Calculated properties

- single Pt dopant replacing a host atom 5.4 Å under the Cu(100) surface: rev-vdW-DF2 Pt z-coordinate relative to the top atoms of the clean slab (positive towards vacuum) -5.33 angstrom, Δr(Pt) relative to the lattice site 0.03 angstrom, d$_{min}$(Pt–Cu) 2.58 angstrom, partial charge on Pt from Bader analysis -0.64 e, largest shift in a host atom's position 0.08 angstrom
- one platinum atom incorporated in MnP-type RhSi at the silicon lattice site 4.2 Å below the (011) surface terminated by silicon, lattice constants ordered b < a < c: rev-vdW-DF2 Pt z-coordinate relative to the top atoms of the clean slab (positive towards vacuum) -4.20 angstrom, Δr(Pt) relative to the lattice site 0.25 angstrom, d$_{min}$(Pt–Si) 2.41 angstrom, d$_{min}$(Pt–Rh) 2.61 angstrom, partial charge on Pt from Bader analysis -0.77 e, largest shift in a host atom's position 0.40 angstrom
- Pt in place of one Si atom 0.6 Å below the Si-terminated C54-TiSi2(111) surface, axes a < b < c: rev-vdW-DF2 (remark: the clean surface is partly reconstructed; metastable, as a structure with a displaced host atom lies lower) Pt z-coordinate relative to the top atoms of the clean slab (positive towards vacuum) -0.54 angstrom, Δr(Pt) relative to the lattice site 0.17 angstrom, d$_{min}$(Pt–Si) 2.41 angstrom, d$_{min}$(Pt–Ti) 2.56 angstrom, partial charge on Pt from Bader analysis -1.28 e, largest shift in a host atom's position 0.11 angstrom
- CoSi(100) slab with one Pt atom substituted at the Si site 4.4 Å below its Co/Si-terminated surface: rev-vdW-DF2 Pt z-coordinate relative to the top atoms of the clean slab (positive towards vacuum) -4.35 angstrom, Δr(Pt) relative to the lattice site 0.07 angstrom, d$_{min}$(Pt–Co) 2.52 angstrom, d$_{min}$(Pt–Si) 2.62 angstrom, partial charge on Pt from Bader analysis -0.82 e, largest shift in a host atom's position 0.30 angstrom
- Pt in place of one Si atom 2.7 Å below the Si-terminated hexagonal MoSi2(10-11) surface: rev-vdW-DF2 Pt z-coordinate relative to the top atoms of the clean slab (positive towards vacuum) -2.56 angstrom, Δr(Pt) relative to the lattice site 0.19 angstrom, d$_{min}$(Pt–Si) 2.54 angstrom, d$_{min}$(Pt–Mo) 2.62 angstrom, partial charge on Pt from Bader analysis -1.16 e, largest shift in a host atom's position 0.25 angstrom
- Pt substituting for one Al atom in the top layer of Al/Ru-terminated RuAl(110): rev-vdW-DF2 Pt z-coordinate relative to the top atoms of the clean slab (positive towards vacuum) 0.10 angstrom, Δr(Pt) relative to the lattice site 0.10 angstrom, d$_{min}$(Pt–Ru) 2.64 angstrom, d$_{min}$(Pt–Al) 2.94 angstrom, partial charge on Pt from Bader analysis -0.61 e, largest shift in a host atom's position 0.09 angstrom
- Pt in place of one Rh atom 2.2 Å below the stepped Rh(211) surface: rev-vdW-DF2 Pt z-coordinate relative to the top atoms of the clean slab (positive towards vacuum) -2.23 angstrom, Δr(Pt) relative to the lattice site 0.01 angstrom, d$_{min}$(Pt–Rh) 2.64 angstrom, partial charge on Pt from Bader analysis -0.23 e, largest shift in a host atom's position 0.04 angstrom
- substitutional Pt on one Si site 0.4 Å below the Si-terminated NbSi$_{2}$(10-12) surface: rev-vdW-DF2 Pt z-coordinate relative to the top atoms of the clean slab (positive towards vacuum) -0.20 angstrom, Δr(Pt) relative to the lattice site 0.26 angstrom, d$_{min}$(Pt–Si) 2.56 angstrom, d$_{min}$(Pt–Nb) 2.70 angstrom, partial charge on Pt from Bader analysis -0.97 e, largest shift in a host atom's position 0.54 angstrom
- NiSi(111) slab with one Pt atom substituted at the Si site 0.3 Å below its Ni/Si-terminated surface, lattice constants ordered b < a < c: rev-vdW-DF2 Pt z-coordinate relative to the top atoms of the clean slab (positive towards vacuum) -0.08 angstrom, Δr(Pt) relative to the lattice site 0.80 angstrom, d$_{min}$(Pt–Si) 2.45 angstrom, d$_{min}$(Pt–Ni) 2.50 angstrom, partial charge on Pt from Bader analysis -0.68 e, largest shift in a host atom's position 0.33 angstrom
- IrAl(110) slab with one Pt atom substituted at the Ir site 4.4 Å below its Al/Ir-terminated surface: rev-vdW-DF2 Pt z-coordinate relative to the top atoms of the clean slab (positive towards vacuum) -4.41 angstrom, Δr(Pt) relative to the lattice site 0.02 angstrom, d$_{min}$(Pt–Al) 2.63 angstrom, d$_{min}$(Pt–Ir) 2.97 angstrom, partial charge on Pt from Bader analysis -1.79 e, largest shift in a host atom's position 0.05 angstrom
- single Pt dopant replacing a host atom 5.2 Å under the Mo(111) surface: rev-vdW-DF2 Pt z-coordinate relative to the top atoms of the clean slab (positive towards vacuum) -5.15 angstrom, Δr(Pt) relative to the lattice site 0.04 angstrom, d$_{min}$(Pt–Mo) 2.68 angstrom, partial charge on Pt from Bader analysis -1.23 e, largest shift in a host atom's position 0.07 angstrom
- Co(0001) (FM state) with Pt on one Co site 1.9 Å deep: rev-vdW-DF2 Pt z-coordinate relative to the top atoms of the clean slab (positive towards vacuum) -1.93 angstrom, Δr(Pt) relative to the lattice site 0.02 angstrom, d$_{min}$(Pt–Co) 2.50 angstrom, partial charge on Pt from Bader analysis -0.67 e, change in the slab's magnetic moment -0.9 μB, largest shift in a host atom's position 0.11 angstrom
- Pt in place of one Ta atom 1.2 Å below the Si-terminated TaSi2(10-12) surface: rev-vdW-DF2 Pt z-coordinate relative to the top atoms of the clean slab (positive towards vacuum) -1.47 angstrom, Δr(Pt) relative to the lattice site 0.28 angstrom, d$_{min}$(Pt–Si) 2.47 angstrom, d$_{min}$(Pt–Ta) 2.99 angstrom, partial charge on Pt from Bader analysis -1.23 e, largest shift in a host atom's position 0.60 angstrom
- one Pt-for-Si substitution 0.5 Å deep in tetragonal WSi$_{2}$(112) with Si termination: rev-vdW-DF2 Pt z-coordinate relative to the top atoms of the clean slab (positive towards vacuum) -0.15 angstrom, Δr(Pt) relative to the lattice site 0.38 angstrom, d$_{min}$(Pt–Si) 2.37 angstrom, d$_{min}$(Pt–W) 2.79 angstrom, partial charge on Pt from Bader analysis -1.10 e, largest shift in a host atom's position 0.35 angstrom
- one platinum atom substituting for nickel in the uppermost plane of the nickel-terminated (100) face of delta-Ni$_{2}$Si, lattice constants ordered b < a < c: rev-vdW-DF2 (remark: run without spin, though it may be magnetic) Pt z-coordinate relative to the top atoms of the clean slab (positive towards vacuum) 0.19 angstrom, Δr(Pt) relative to the lattice site 0.20 angstrom, d$_{min}$(Pt–Si) 2.37 angstrom, d$_{min}$(Pt–Ni) 2.60 angstrom, partial charge on Pt from Bader analysis -0.97 e, largest shift in a host atom's position 0.06 angstrom
- substitutional Pt on one Si site 0.4 Å below the Si-terminated ZrSi$_{2}$(021) surface, axes c < a < b, Pt relaxes off the site: rev-vdW-DF2 Pt z-coordinate relative to the top atoms of the clean slab (positive towards vacuum) -2.18 angstrom, Δr(Pt) relative to the lattice site 1.77 angstrom, d$_{min}$(Pt–Si) 2.31 angstrom, partial charge on Pt from Bader analysis -2.18 e, largest shift in a host atom's position 0.36 angstrom